Experiment gives Ni3Sn (P63/mmc) a formation enthalpy of -97.3 kJ/mol (298 K). Within DFT (PBEsol), Ni3Sn (P6_3/mmc, no. 194) is found to have a formation energy of -0.24 eV per atom.
Zr3GaC (Cmcm) was studied in DFT (r2SCAN), where its density equals 6.620 g/cm³, its mean nearest-neighbour (NN) spacing equals 2.418 angstrom, its lattice parameter a equals 3.424 angstrom, its lattice parameter b equals 11.54 angstrom, its unit-cell edge length c equals 9.028 angstrom and its average nearest-neighbor distance around C (CN = 6) equals 2.312 angstrom.
Within rev-vdW-DF2, SnSeS (P3m1) (4 + 4 superlattice) is found to have an electron band mass of 0.30 m_e.
Within r2SCAN+D3(BJ), ZrVTe4 (P-3m1, no. 164) (1 + 1 superlattice) is found to have a magnetic moment of 0.22 μB per atom.
Within DFT (PBEsol), CsKNbVN4 (F-43m, no. 216) (1 + 1 superlattice) (remark: doubtful) is found to have a hole effective mass m_h* harmonically averaged over directions of 0.365 m_e.
Within DFT (r2SCAN), Ba2LiCuAs2 (Amm2, no. 38) (2 + 2 superlattice) is found to have a hole effective mass m_h* harmonically averaged over directions of 0.426 m_e.
Within DFT (PBEsol), Pd2AgZn (P4/mmm, no. 123) is found to have a cell volume per atom of 14.6 Å³ per atom.
Within DFT (PBEsol), ZrV2Mn (P4/mmm, no. 123) is found to have a density of states within about 0.4 eV of the Fermi energy of 1.057 states/eV per atom.
AuAg2S2 (I4/mmm, no. 139) was studied in AM05, where its density of states within about 0.4 eV of the Fermi energy equals 0.204 states/eV per atom.
Cd5Y (Cmmm, no. 65) was studied in vdW-DF2, where its density of states within about 0.4 eV of the Fermi energy equals 0.485 states/eV per atom.
Within PBEsol+DMFT, NbW3 (Immm, no. 71) is found to have a theoretical energy gap of 0.00 eV.
Within DFT-LDA, a free-standing 2D crystal of Ga2TeSe is found to have a theoretical energy gap of 1.14 eV.